Simulation summary

Task: estimate the HSE06 on r²SCAN geometries result for an O atom (bonded to 2 Ga at 1.83 to 1.89 Å) in amorphous Ga2O3 (defect-free quenched configuration #5) (remark: such values missed their lab check; a learned potential made the glass; the sign means little, as η is near 1).
Answer: ¹⁷O quadrupolar coupling constant C_Q -5.02 MHz